PBEsol (partly with r2SCAN force constants) + T-matrix and Boltzmann transport predicts that substitutional Mg on the Zn site in ZnSe (charge state 0, 1×10²⁰ defects per cm³) (remark: the same calculation in r2SCAN missed its lab check) has a mean phonon-defect scattering rate from the mass change alone (0.5 THz) of 0.0077 ns⁻¹, a mean phonon-defect scattering rate from the mass change alone (1 THz) of 0.16 ns⁻¹, a mean phonon-defect scattering rate from the mass change alone (1.5 THz) of 1.4 ns⁻¹, a mean phonon-defect scattering rate from the mass change alone (2 THz) of 9.9 ns⁻¹ and a mean phonon-defect scattering rate from the mass change alone (3 THz) of 39 ns⁻¹.